{"compound": "the gas-phase dissociative electron attachment e⁻ + CHClI → CHCl + I⁻", "method": "PBE0-D3(BJ)//ωB97X-D3(BJ)", "remark": "not checked against measurements; a ground state's spin is unsure", "thermodynamic threshold (T = 0 K) [eV]": -0.30}
{"compound": "the gas-phase dissociative electron attachment e⁻ + Mo(NtBu)2F2 → Mo(NtBu)F2 + NtBu⁻", "method": "PBE0-D3(BJ)//ωB97X-D3(BJ)", "remark": "not checked against measurements; the double hybrid and the other functionals disagree", "thermodynamic threshold (T = 0 K) [eV]": 4.22}